Computed values

near-interface oxygen vacancy in a-Al2O3/a-In3GaZn2O8, at a depth of 0.1 Å in amorphous In3GaZn2O8 from interface 1, with 1 Al, 1 Ga and 1 In nearest neighbors; TASK (remark: one site in one model; shallow levels aren't counted; a lower structure may be missing); most stable charge state over the full EF range of the a-In3GaZn2O8 bandgap 2 e
an O vacancy near the interface of amorphous HfO2 on amorphous In3GaZn2O8, 6.4 Å into the amorphous In3GaZn2O8 from interface 1; hybrid DFT (HSE06) (remark: one site in one model; shallow levels aren't counted; a lower structure may be missing); most stable charge state over the full EF range of the a-In3GaZn2O8 bandgap 2 e